DFT results

Crystal & System & Method & Bader charge of one Cd atom 2.4 Å from the defect center [e] & Average net Bader charge of 2 cadmium atoms at a distance of 3.2 Å from the defect centre [e] & Bader charge of one Te atom 3.5 Å from the defect center [e] & Bader charge of one Cd atom 3.5 Å from the defect center [e] & Bader charge of one Cd atom 3.6 Å from the defect center [e] & Bader charge of one Te atom 4.2 Å from the defect center [e] \\
\hline
zinc-blende CdTe & (As(Te)–P(Te)) defect complex, charge +2 & r2SCAN meta-GGA & 0.58 & 0.62 & -0.44 & 0.59 & 0.57 & -0.58 \\